Computed values

[PBEsol on r²SCAN geometries] trimolybdenum silicide (Pm3̄n), Hf dissolved, rich limits set by the pure elements or spontaneous vacancies, ignoring other compounds (remark: the same calculation in r2SCAN missed its lab check): Q (V_Mo mechanism, equilibrium, Mo-rich, from the most stable site) = 5.40 eV, activation energy for Mo-vacancy-mediated diffusion at equilibrium under Si-rich conditions, referenced to the most stable site = 4.91 eV
[r2SCAN meta-GGA] Ca-Hf co-doped wurtzite AlN with 16.7% Ca and 16.7% Hf on the cation sites, (0001) film at +1% biaxial strain, one quasi-random Al32Ca8Hf8N48 cell, uniform polarization reversal through the layered hexagonal structure (remark: the same calculation in r2SCAN+rVV10 missed its lab check; real films switch at far lower fields): ideal coercive field from the steepest point of the switching energy profile, forward = 24.5 MV/cm, intrinsic E_c from the steepest slope of the path (backward) = 24.8 MV/cm
[r²SCAN+rVV10] bilayer GaSe (parallel orientation) at sliding coordinate 0.5 (0 = AbbA BccB, 1 = AbbA CaaC), at +2% biaxial strain, sites lettered from the bottom, anions in capitals (remark: not checked against measurements): energy referenced to the AbbA BccB configuration = 15.60 meV per unit cell, d_int (distance between the layers' facing atomic planes) = 3.392 Å
[HSE06 hybrid DFT] rock-salt lead selenide, Crᵢ: nearest-neighbour Cr–Se distance, charge state +2 = 2.53 Å, nearest-neighbour Cr–Se distance, charge state +1 = 2.62 Å
[harmonic transition-state theory on rev-vdW-DF2] reaction CH₃CH₂OH* → CH₂CH₂OH* + H* on Ru(0001) precovered with 1.3 COD per nm², 1.59 nm² cell, cod: 1,5-cyclooctadiene (remark: this method missed its lab check on clean surfaces' barriers): log10 of the rate constant of the forward reaction in s⁻¹ at 200 °C = 6.5, log10 of the rate constant of the forward reaction in s⁻¹ at 300 °C = 7.4, log10 of the rate constant of the forward reaction in s⁻¹ at 400 °C = 8.1, lg(k_rev/s⁻¹) at 300 °C, site-normalised, unit coverages = 6.1
[r²SCAN+rVV10] polar Pca2₁ phase of ZrO₂ with 3.12 cat.% La and H on 1.56% of anion sites, stress-free, one quasi-random Zr31LaO63H cell, uniform polarization reversal through the tetragonal structure (remark: this method missed its lab check; real films switch at far lower fields): ideal coercive field from the steepest point of the switching energy profile, forward = 10.1 MV/cm, intrinsic E_c from the steepest slope of the path (backward) = 9.2 MV/cm
[harmonic transition-state theory on r²SCAN+rVV10//rev-vdW-DF2] the reaction H2O* + F* → HF* + OH* on Rh(100) (remark: the same calculation in rev-vdW-DF2 missed its lab check on barriers; a lower minimum lies just before the saddle; no saddle was found on the path): log10 of the forward reaction rate per site in s⁻¹ at unit coverages and 200 °C = 11.4, log10 of the forward reaction rate per site in s⁻¹ at unit coverages and 300 °C = 11.8, log10 of the forward reaction rate per site in s⁻¹ at unit coverages and 400 °C = 12.2
[r2SCAN meta-GGA] a-InGaO (In:Ga = 1:5), O atom (bonded to 3 Ga; 3.06 Å from the defect) at an O vacancy (charge +2; the missing O was bonded to 3 Ga; nearest metals Ga at 1.9 Å, Ga at 2.2 Å, Ga at 2.8 Å, Ga at 3.0 Å and Ga at 3.3 Å) (remark: not checked against measurements; a learned potential made the glass; includes a lasting rearrangement of the glass; without the cell's charged background, about 0.2 eV higher per unit of positive charge; with the core hole its sign may differ): ΔE_B(O 1s, initial state) with respect to the pristine-film O average = 0.52 eV, initial-state oxygen 1s core-electron binding energy minus that of the same atom without the defect = 0.60 eV
[r2SCAN meta-GGA] amorphous In-Ga-Zn-O (In:Ga:Zn = 2:3:1), O atom (bonded to 3 Ga; 2.56 Å from the defect) at an O vacancy (charge 0; the missing O was bonded to 1 In and 2 Ga; nearest metals Ga at 1.6 Å, In at 1.7 Å, Ga at 2.8 Å, Ga at 3.2 Å and Ga at 3.6 Å) (remark: not checked against measurements; a learned potential made the glass; includes a lasting rearrangement of the glass; with the core hole its sign may differ): ΔE_B(O 1s, initial state) with respect to the pristine-film O average = 0.23 eV, initial-state oxygen 1s core-electron binding energy minus that of the same atom without the defect = -0.22 eV
[transition-state theory on r²SCAN+rVV10] Ag/ML-WS₂ (single adatom) at 3% biaxial tension (remark: this method missed its lab check on barriers; only a scale, as the barrier is under 3 kT): jump rate per path along the easiest diffusion direction at 25 °C = 7.1e+10 s⁻¹, jump rate per path along the easiest diffusion direction at 100 °C = 1.2e+11 s⁻¹, jump rate per path along the easiest diffusion direction at 250 °C = 2.1e+11 s⁻¹, jump rate per path along the easiest diffusion direction at 400 °C = 2.8e+11 s⁻¹
[PBEsol on HSE06 geometries] wurtzite GaN (P63mc), Ir on Ga's site, charge +1, spin 1/2, about Cs symmetry, nucleus: Ga with 4 N at 1.94 to 1.98 Å, 3.26 Å from the atom with the most spin, mean of 2 alike: C_Q(⁶⁹Ga) = 10.9 MHz, N↑ − N↓ in the atom's Voronoi cell = 0.007 electrons
[r2SCAN meta-GGA] a-GaZnO (Ga:Zn = 1:5), O atom (bonded to 4 Zn; 3.20 Å from the defect) at an O vacancy holding two H (charge +2; as one H on metal and a hydroxyl; the missing O was bonded to 4 Zn; nearest metals Zn at 1.9 Å, Zn at 1.9 Å, Zn at 2.3 Å, Zn at 2.9 Å and Zn at 3.1 Å) (remark: such values missed their lab check; a learned potential made the glass): oxygen-17 quadrupolar coupling C_Q = 2.04 MHz, quadrupole asymmetry parameter η = 0.29
[RPBE//r²SCAN+rVV10] Si(001)-(2×1) with SB steps having rebonded edges and H passivation away from the reaction site, reaction B2H6(g) → BH3* + BH3(g) (dissociative adsorption) at two neighbouring rebonded atoms at a step's foot (bare Ge and bare Ge), 4.73 nm² cell (remark: not checked against measurements): pre-reaction adsorption energy, negative when bound = 0.11 eV, overall reaction energy, from separated reactants to separated products = 0.87 eV
[PBEsol on HSE06 geometries] HfO2 (Pca21), Zr on Hf's site, charge -1, spin 1/2, about C1 symmetry, nucleus: Hf with 7 O at 2.05 to 2.23 Å, 3.39 Å from the atom with the most spin (remark: the electron may be partly the host's own): N↑ − N↓ in the atom's Voronoi cell = 0.045 electrons
[ωB97M-V//ωB97X-D3(BJ)] gaseous Zr(OMe)4(OMe2), name: (dimethyl ether)tetramethoxozirconium (remark: not checked against measurements): vertical ionization energy = 9.26 eV, IE_ad = 8.08 eV, adiabatic electron affinity (AEA) with the anion as a loose complex of fragments = 1.02 eV, vertical electron detachment energy of the weakly bound anionic fragment complex = 2.77 eV
[RPBE//rev-vdW-DF2] the reaction SiFN(CH3)2* → SiN(CH3)2* + F* on Si/Ti-terminated Ti5Si3(0001) (remark: the program warned about an electronic state; the barrier may be too low, as DFT didn't follow the whole path): energy barrier for the surface reaction from the adsorbed initial state = 0.31 eV
[r²SCAN ΔSCF on HSE06 geometries] SiO2 on the polar faces of 4H-SiC, C atom (bonded to 3 Si at 1.79 to 1.80 Å; 2.4 Å from the defect's centre; 1.0 Å into the 4H-SiC from the interface at the Si face (0001) of 4H-SiC) at a Si vacancy with added 2 H (charge -1; spin moment 1 μB; 3.4 Å into the 4H-SiC from the interface at the Si face (0001) of 4H-SiC) in a stack (remark: atoms' shifts narrowly missed their lab check; one small model of the interface; the mean of any spin-split line): ΔBE (C 1s, same atom, with defect minus without) = -2.15 eV
[RPBE] RuAl(110)-supported Ti_5 cluster (bare support), lowest form found, unreacted with the surface (remark: the same calculation in r2SCAN+rVV10 missed its lab check): E_b/n relative to isolated adatoms (positive = attractive) = -0.25 eV, detachment energy of one atom to an isolated adatom = -0.09 eV, energy per atom relative to the bulk metal = -0.31 eV, E_bind per atom, free-atom reference (positive = stable) = 5.12 eV, ΔE of fission into supported clusters of size 3 and 2 = -0.34 eV
[r²SCAN on r²SCAN+rVV10 geometries] a-Si₂N₂O whose surface holds 1.7 NH₂, 3.4 OH and 3.4 NH per nm², Cl atom (bonded to B; one of 3 alike) of intact adsorbed BCl3, coverage 0.85 per nm² (remark: one small patch, and a learned potential made the glass; the surface is metastable, as it has a lower form; a bond of the surface opens): ground-state QTAIM charge of Cl = -0.73 e, Cl Bader charge (core-hole state, incl. hole charge) = 0.02 e, gain in QTAIM electron population of the adsorbate due to the core hole (exaggerates the charge transfer) = 0.12, initial-state Cl 2p3/2 CLS range over like atoms (max − min) = 0.25 eV
[PBEsol ΔSCF on r²SCAN geometries] metal-insulator-metal stack (amorphous Ta₂O₅, TiN(001) electrodes, O excess of 5.2 atoms/nm²), O atom (bonded to 2 Ta at 1.90 to 2.05 Å with an angle of 130°; 1.8 Å from the defect's centre; 3.2 Å into the amorphous Ta2O5 from the electrode's outer plane) at an O vacancy (1.9 Å into the amorphous Ta2O5 from the electrode's outer plane) in a stack (remark: atoms' shifts narrowly missed their lab check; one small model of the interface; a lower structure may be missing): ΔBE (O 1s, same atom, with defect minus without) = 0.45 eV, initial-state term of ΔE_B(O 1s) relative to the same atom in the defect-free model = 0.38 eV, final-state contribution to the O 1s core-level shift relative to the same atom without the defect = 0.07 eV
[r²SCAN+rVV10] Co_2 on clean Si(100)-p(2×2) with buckled dimers, lowest form found, unreacted with the surface (remark: this method missed its lab check; an atom lies within the surface; the lowest form lies wholly beneath the top layer; the intact adatom is only metastable; rests on an intact structure that is metastable against reacting with the surface; the flat form isn't level): E_b/n relative to isolated adatoms (positive = attractive) = -0.01 eV, detachment energy of one atom to an isolated adatom = -0.02 eV
[ωB97M-V/SMD//B3LYP-D4] H₂PO₄⁻ attack on a Sn(OH)₃-OSn(OH)₃ cluster representing SnO₂ with Sn–O bond rupture in aqueous medium, 3 further explicit waters, etchant at 1 mol/L, a path on which the metal first binds the new group (remark: this method missed its lab check; no saddle was found, so a constrained structure stands in for it; includes the metal's uptake of water; the metal may hold too few waters; forms with a further bridge, which can be much lower, were left out): ΔG_TS2 relative to the free reactants (Sn-O breaking, T = 25 °C) = -83.9 kJ/mol
[HSE06 hybrid DFT] monoclinic zirconia (P2₁/c), (Si(Zr) + V(O)) complex, charge +1, spin 1/2, on the O site with 3 Zr at a mean 2.09 Å, about C1 symmetry, nucleus: O with 1 Si at 1.68 Å and 2 Zr at 2.20 to 2.24 Å, 3.78 Å from the atom with the most spin (remark: this charge is never the stable one): smallest-magnitude principal value of the ¹⁷O hyperfine tensor = -3.84 MHz, ¹⁷O HFC principal value A_ii (second largest in magnitude) = -3.91 MHz, largest-magnitude principal value of the ¹⁷O hyperfine tensor = -7.72 MHz, core contribution to the ¹⁷O Fermi contact term = 0.86 MHz
[TASK on r²SCAN geometries] silicon-doped InAlP₂ (P-4m2) containing 6.8×10²⁰ cm⁻³ of substitutional Si_In (6.25% of that sublattice), ordered alloy, periodic array of neutral dopants, at the undoped r2SCAN lattice, no spin-orbit coupling (remark: not checked against measurements): separation above the conduction band edge of the valley at 0.21 of the way from Γ to Z, undoped host = 0.108 eV, variation with doping of E_c − E_CBM for the valley at 0.21 of the way from Γ to Z = 0.001 eV, energy of the conduction valley at R relative to the band edge in the undoped host = 0.103 eV, shift on doping of the R conduction valley relative to the conduction band minimum = -0.070 eV
[r2SCAN meta-GGA] an O vacancy with added H near the interface of amorphous HfO2 on amorphous SiO2, 5.5 Å into the amorphous SiO2 from interface 1 (remark: one site in one model; the passivant doesn't stay bonded at the defect; its depth differs with its charge; the same calculation in HSE06 missed its lab check): thermodynamic transition level ε(+1/-1) relative to the valence band maximum of amorphous HfO₂ = 2.90 eV
[HISS] cubic diamond (carbon), (Sn(C) + V(C)) complex, net spin 1 μB at charge +1 and 2 μB at charge 0 (remark: such values missed their lab check): relaxation energy in charge state +1, from the equilibrium geometry of charge state 0 = 0.05 eV, Huang–Rhys S of the final charge state +1 after a vertical transition at the geometry of charge state 0 = 0.43, ħΩ (charge +1, +1/0 configuration coordinate) = 119 meV, relaxation energy in charge state 0, from the equilibrium geometry of charge state +1 = 0.05 eV, Huang–Rhys S of the final charge state 0 after a vertical transition at the geometry of charge state +1 = 0.43, ħΩ (charge 0, +1/0 configuration coordinate) = 121 meV
[PBEsol on r²SCAN geometries] TiAlN₂ (I4₁/amd), diffusion of the Fe(N)-V(N) complex, an ordered alloy (remark: the same calculation in r2SCAN missed its lab check; a lower path may be missing; diffusion in real samples may be far faster): E_a for diffusion, equilibrium c_v, vs. N₂ = 6.06 eV
[r²SCAN+rVV10] non-crystalline As₂Se₃, one triplet O2 molecule, at one cell's lowest site, centred 2.79 Å from the nearest atom of the undisturbed glass, closest contact O to As 2.81 Å (remark: not checked against measurements; a learned potential made the glass; the search can miss sites where the gas takes an electron or reacts): gas insertion energy E_ins (w.r.t. the free gas, negative for binding) = -0.13 eV, ΔZPE of dissolution = 0.02 eV
[PBEsol on HSE06 geometries] 4H-silicon carbide (P6₃mc), defect pair of Si-site Sc and Si-site vanadium, 4H polytype, charge -1, spin 1/2, on the quasi-cubic site of Si and the quasi-cubic site of Si, about C1 symmetry, nucleus: Si with 4 C at 1.86 to 1.89 Å, 3.07 Å from the atom with the most spin, mean of 2 alike: N↑ − N↓ in the atom's Voronoi cell = 0.011 electrons
[ωB97X-D3(BJ)] the gas-phase ligand exchange SnCl2 + GeH4 → SnHCl + GeH3Cl: ΔS‡(298 K, 1 bar) relative to separated reactants on the singlet surface = -142.9 J/(mol K), change in zero-point energy on going from the free reactants to the singlet transition state = 3.4 kJ/mol
[LAK on r²SCAN geometries] amorphous In-Ga-Zn oxide (In:Ga:Zn = 1:3:6), O atom (bonded to 1 In, 1 Ga and 1 Zn; 2.94 Å from the defect) at interstitial H (charge -1; as a hydroxyl; nearest metals Zn at 2.3 Å, Zn at 2.5 Å, Ga at 2.6 Å, Ga at 2.6 Å and Zn at 2.7 Å) (remark: such values missed their lab check; a learned potential made the glass; it may ionize in a larger cell; metals trap two of the electrons, and in HSE06 such forms are almost never as stable as charge +1): oxygen-17 quadrupolar coupling C_Q = 5.29 MHz
[r²SCAN molecular dynamics] Mo(110) surface with θ_O = 0.5 ML in threefold hollow sites and (2×1) order, one impact of a neutral 50 eV Ar atom, incident at 75° from the normal, on a line that passes 1.77 Å from O 1.1 Å above the top and 0.94 Å from O 1.1 Å above the top, slab at 0 K (remark: one trajectory, not a mean): kinetic energy of the remaining atoms at the end of the simulation (217 fs) = 1.90 eV, increase in potential energy at the end of the 217 fs run = 3.02 eV, energy dissipated by the damping representing the surrounding solid by the end of the 217 fs run = 1.44 eV